Computed values

AgPt₃Ca₄ (Pmm2) / r²SCAN / interband ε2 (0.5 eV): 9.5 / interband ε2 (0.75 eV): 7.4 / interband ε2 (1 eV): 18 / interband ε2 (1.25 eV): 22 / interband ε2 (1.5 eV): 18 / interband ε2 (2 eV): 17
CdFr₂Br₂Cl₂ (I4/mmm) / r2SCAN+rVV10 / distance to the next valence band: 0.04 eV